DFT results

Crystal; Space group; System; Theory; Remark; Result
SnGeSi4N8; I-4; neutral antisite Si on the N sublattice (Si_N) (next to 2 Si), 28-site supercell; HSE06; -; "calculated maximum bandgap in the neighbourhood of the Fermi energy 1.222 eV; calculated gap between the highest occupied and lowest unoccupied levels 1.104 eV; total magnetic moment per cell 1 μB; highest spin magnetic moment among all atomic sites 0.184 μB"
PtNiF6; R-3; neutral Ni vacancy defect (Vac_Ni), 32-site supercell; PBEsol; -; "average outward movement of the atoms coordinating the defect site 0.074 angstrom; maximum host-atom displacement 0.077 angstrom"
SnLa2O5; Pbam; -; HISS; -; calculated direct gap Eg,dir 4.677 eV
Zr6Hf3N; Cmc21; -; r2SCAN; -; D(E) averaged from about 0.4 eV below to about 0.4 eV above EF 0.735 states/eV per atom
CdSrAsI; R-3m; two-dimensional structure, 1-layer-thick film; HSE12; -; "calculated direct gap Eg,dir 1.688 eV; hole effective mass (harmonic mean over directions) 0.245 mₑ"
PtNi4CuAl4; Amm2; (010) surface, 7.6 Å film; BEEF-vdW; -; D(E) averaged from about 0.2 eV below to about 0.2 eV above EF 0.564 states/eV per atom
Al5Ni3Pt2; P4/mmm; (110)-oriented surface, 8.3-Å-thick slab; optPBE-vdW; -; WF 4.92 eV
Ni3Si4; C2/m; -; LDA; doubtful: it includes the strain energy of another functional's geometry; enthalpy of formation -0.50 eV atom⁻¹
chalcopyrite SnZnSb2; -; Re atom occupying a Zn lattice site (Re_Zn), substituted fraction x = 1/8; PBEsol; -; calculated gap between the highest occupied and lowest unoccupied levels 0.000 eV
ScYN2; C2; neutral antisite Y on the Sc sublattice (Y_Sc) (site 1 of 3), 36-site supercell; LDA; -; calculated gap between the highest occupied and lowest unoccupied levels 0.000 eV
NbVGe2Sb2; P4mm; Sc substituting for Nb, 1 in 4; LDA; doubtful: it includes the strain energy of another functional's geometry; substitutional energy -0.62 eV
Zr8Pt2In3Ga3; I4/mmm; -; vdW-DF2; doubtful: the cells may differ in a second way, such as a distortion that only some of them made, so their differences needn't come from the stated change; D(E) averaged from about 0.4 eV below to about 0.4 eV above EF 0.709 states/eV per atom
Ti5Te; Cmmm; (100)-oriented surface, 6.0-Å-thick slab; PBEsol+DMFT; -; "largest long-lived d-shell local moment in the paramagnetic state 0.431 μB; instantaneous d-shell moment (maximum over sites) 1.764 μB; quasiparticle mass enhancement 1.344"
In2Hf5; C2/m; (100)-oriented surface, 6.3-Å-thick slab; PBEsol; -; D(E) averaged from about 0.2 eV below to about 0.2 eV above EF 1.132 states/eV per atom
RhSc3; Pnma; (010)-oriented surface, 8.4-Å-thick slab; vdW-DF2; doubtful: it includes the strain energy of another functional's geometry; surface energy per unit area 1.26 J m⁻²
Ruddlesden-Popper Ba2SnO4; I4/mmm; Re substituting for Sn, 1 in 5; v2-sregTM; doubtful: differences from other cells or methods may come from unequal k-meshes, smearings or other settings; highest spin magnetic moment among all atomic sites 2.238 μB